{"compound": "KBaP", "space_group": "F-43m", "system": "ε_biax = +1.2% in the (110) plane", "method": "HSE06", "mass per unit volume [g cm⁻³]": 3.059, "average nearest-neighbour interatomic distance [Å]": 3.301, "d_min(Ba–first shell) [Å]": 3.298, "longest Ba bond length in the first coordination shell [Å]": 3.341, "lattice strain perpendicular to the (110) planes [%]": -0.999}